We ran r²SCAN on La2Te3 [R-3c, No. 167] and found that its ρ is 5.264 g/cm^3, its average nearest-neighbor distance ⟨dNN⟩ is 3.211 angstrom, its lattice parameter a is 8.151 angstrom, its c lattice constant is 21.73 angstrom and its mean distance between the lanthanum site and the 6 closest atoms is 3.239 angstrom. When La2Te3 (Th3P4-defect structure, I-43d) is measured, the density is 6.6 g/cm³.